Compound	Space group	Theory	Bulk modulus K [GPa]
orthorhombic BaOTeZn	Cmcm	r2SCAN	46
tetragonal ordered CdTe0.8S0.2	I-4	r2SCAN	43
Sc3Cu4Si4	Immm	PBEsol	132
orthorhombic Fe11MoTb	Imm2	r2SCAN	145